{"formula": "CdZnSeTe", "sg": "P3m1", "case": "-1% biaxial strain in the (0001) plane", "xc": "PBE", "energy relative to the unstrained cell [meV/atom]": 1.427, "mean in-plane stress, positive in tension [GPa]": -0.789}
{"formula": "Cu2GaAlO4", "sg": "P-3m1, No. 164", "case": "uniaxial strain ∥ [11-20]: -0.5%", "xc": "PBEsol", "energy relative to the unstrained cell [meV/atom]": 0.235, "uniaxial stress, positive in tension [GPa]": -1.161}
{"formula": "HfS3", "sg": "P2_1/m, No. 11", "case": "+1.5% biaxial strain parallel to (001)", "xc": "SevenNet-l3i5+D3(BJ) (machine-learned potential)", "energy relative to the unstrained cell [meV/atom]": 2.760, "mean in-plane stress, positive in tension [GPa]": 1.442}
{"formula": "willemite-II Si3N4", "sg": "I-43d, No. 220", "case": "(001) biaxial strain, ε_∥ = +3%, ε_⊥ = 0", "xc": "PBEsol", "energy relative to the unstrained cell [meV/atom]": 29.81, "mean in-plane stress, positive in tension [GPa]": 15.72}
{"formula": "SiGe", "sg": "Pmma, No. 51", "case": "+3.6% uniaxial deformation along [001], cell otherwise fixed", "xc": "PBE", "energy relative to the unstrained cell [meV/atom]": 10.80, "uniaxial stress, positive in tension [GPa]": 4.401}
{"formula": "wurtzite ZnSe", "case": "+2% biaxial strain parallel to (0001)", "xc": "PBEsol+D3", "energy relative to the unstrained cell [meV/atom]": 7.123, "mean in-plane stress, positive in tension [GPa]": 2.460}
{"formula": "Cd3F2Br2Cl2", "sg": "Fmmm", "case": "-1% uniaxial strain along [001]", "xc": "CHGNet 0.3.0 (machine-learned potential)", "energy relative to the unstrained cell [meV/atom]": 0.352, "uniaxial stress, positive in tension [GPa]": -0.328}
{"formula": "SnSi3", "sg": "P-3m1, No. 164", "case": "-0.5% biaxial strain parallel to (10-10)", "xc": "PBEsol", "energy relative to the unstrained cell [meV/atom]": 0.503, "mean in-plane stress, positive in tension [GPa]": -0.764}
{"formula": "Cd2Zn4S3Te3", "sg": "Cm, No. 8", "case": "+1% biaxial strain parallel to (001)", "xc": "r2SCAN", "energy relative to the unstrained cell [meV/atom]": 1.178, "mean in-plane stress, positive in tension [GPa]": 0.747}
{"formula": "MgZnO2", "sg": "I-42d, No. 122", "case": "-0.5% biaxial strain parallel to (100)", "xc": "PBEsol", "energy relative to the unstrained cell [meV/atom]": 0.204, "mean in-plane stress, positive in tension [GPa]": -0.488}
{"formula": "cubic perovskite SrNbO3", "sg": "Pm-3m", "case": "-1% uniaxial strain along [001]", "xc": "PBEsol", "energy relative to the unstrained cell [meV/atom]": 1.253, "uniaxial stress, positive in tension [GPa]": -3.197}
{"formula": "In3GaN4", "sg": "Pm", "case": "-0.8% uniaxial strain along [010]", "xc": "PBEsol", "energy relative to the unstrained cell [meV/atom]": 0.514, "uniaxial stress, positive in tension [GPa]": -1.350}
{"formula": "MnFePtNi5", "sg": "P4/mmm, No. 123", "case": "(100) biaxial strain, ε_∥ = -3%, ε_⊥ = 0", "xc": "PET-OMat-S (machine-learned potential)", "energy relative to the unstrained cell [meV/atom]": 24.16, "mean in-plane stress, positive in tension [GPa]": -13.64}
{"formula": "Ge7Si3", "sg": "R3m, No. 160", "case": "-0.5% biaxial strain parallel to (11-20)", "xc": "PBE", "energy relative to the unstrained cell [meV/atom]": 0.666, "mean in-plane stress, positive in tension [GPa]": -0.820}
{"formula": "BAlSb2", "sg": "R3m", "case": "+0.5% biaxial strain in the (0001) plane", "xc": "r2SCAN", "energy relative to the unstrained cell [meV/atom]": 0.547, "mean in-plane stress, positive in tension [GPa]": 0.718}
{"formula": "LiBiPb2O6", "sg": "R3", "case": "-0.5% biaxial strain in the (0001) plane", "xc": "PET-MAD-S 1.6 (machine-learned potential)", "energy relative to the unstrained cell [meV/atom]": 0.419, "mean in-plane stress, positive in tension [GPa]": -0.954}
{"formula": "B1 InN", "case": "+1.5% biaxial strain parallel to (001)", "xc": "SevenNet-0 (machine-learned potential)", "energy relative to the unstrained cell [meV/atom]": 3.779, "mean in-plane stress, positive in tension [GPa]": 3.008}
{"formula": "TiSiGe", "sg": "C2/m", "case": "+1.2% biaxial strain in the (001) plane", "xc": "revTPSS", "remark": "doubtful: the result may have an error that comes from the set-up or the analysis", "energy relative to the unstrained cell [meV/atom]": -1.382, "mean in-plane stress, positive in tension [GPa]": 3.058}
{"formula": "Ni3Sb2PCl", "sg": "C2", "case": "-1% uniaxial strain along [001]", "xc": "SevenNet-l3i5 (machine-learned potential)", "energy relative to the unstrained cell [meV/atom]": 0.364, "uniaxial stress, positive in tension [GPa]": -0.666}
{"formula": "B2 MnZn", "case": "-1.2% biaxial strain parallel to (001)", "xc": "PET-OMat-S (machine-learned potential)", "energy relative to the unstrained cell [meV/atom]": -0.051, "mean in-plane stress, positive in tension [GPa]": 0.184}
{"formula": "TiSn2S3Se3", "case": "isolated sheet, uniaxially strained by -1% along a shortest lattice vector", "xc": "WC", "energy relative to the unstrained cell [meV/atom]": 0.848, "uniaxial stress, positive in tension [N/m]": -0.513}
{"formula": "Y2GeSiO7", "sg": "Cm, No. 8", "case": "uniaxial strain ∥ [001]: +1.5%", "xc": "r2SCAN", "energy relative to the unstrained cell [meV/atom]": 1.016, "uniaxial stress, positive in tension [GPa]": 1.783}
{"formula": "CsAlSeTe", "sg": "Fmmm, No. 69", "case": "uniaxial strain ∥ [010]: +3%", "xc": "optB88-vdW", "energy relative to the unstrained cell [meV/atom]": 2.151, "uniaxial stress, positive in tension [GPa]": 0.639}
{"formula": "Ni4In3Al3", "sg": "P2/m", "case": "+1.2% uniaxial strain along [100]", "xc": "MACE-MPA-0 (machine-learned potential)", "energy relative to the unstrained cell [meV/atom]": 1.364, "uniaxial stress, positive in tension [GPa]": 2.224}
{"formula": "BN", "sg": "F-43m", "case": "-2.4% biaxial strain in the (001) plane", "xc": "MACE-MPA-0+D3(BJ) (machine-learned potential)", "energy relative to the unstrained cell [meV/atom]": 14.85, "mean in-plane stress, positive in tension [GPa]": -17.12}
{"formula": "GeSi3O8", "sg": "Cmmm, No. 65", "case": "(010) biaxial strain, ε_∥ = +3%, ε_⊥ = 0", "xc": "PBE", "energy relative to the unstrained cell [meV/atom]": 33.71, "mean in-plane stress, positive in tension [GPa]": 19.81}
{"formula": "Mo6CaS8", "sg": "R-3", "case": "+1.6% uniaxial strain along [0001], other dimensions held", "xc": "PET-OMat-S (machine-learned potential)", "energy relative to the unstrained cell [meV/atom]": 2.622, "uniaxial stress, positive in tension [GPa]": 2.698}
{"formula": "CsCdF2I", "sg": "Pmmm", "case": "-1% biaxial strain in the (001) plane", "xc": "PBE", "energy relative to the unstrained cell [meV/atom]": 1.036, "mean in-plane stress, positive in tension [GPa]": -0.640}
{"formula": "Fe2Ni", "sg": "P-3m1, No. 164", "case": "-2.4% biaxial strain parallel to (0001)", "xc": "EAM (force field)", "energy relative to the unstrained cell [meV/atom]": 18.91, "mean in-plane stress, positive in tension [GPa]": -12.04}
{"formula": "Y3In5N8", "sg": "Cmm2, No. 35", "case": "+2.4% biaxial strain parallel to (001)", "xc": "PET-OMAD-S (machine-learned potential)", "energy relative to the unstrained cell [meV/atom]": 15.64, "mean in-plane stress, positive in tension [GPa]": 7.658}
{"formula": "K3NaCr2O8", "sg": "P-3m1", "case": "+3% uniaxial strain along [0001]", "xc": "r2SCAN", "energy relative to the unstrained cell [meV/atom]": 2.851, "uniaxial stress, positive in tension [GPa]": 2.022}
{"formula": "α-quartz SiO2", "case": "(0001) biaxial strain, ε_∥ = +2%, ε_⊥ = 0", "xc": "PBEsol", "energy relative to the unstrained cell [meV/atom]": 1.615, "mean in-plane stress, positive in tension [GPa]": 1.355}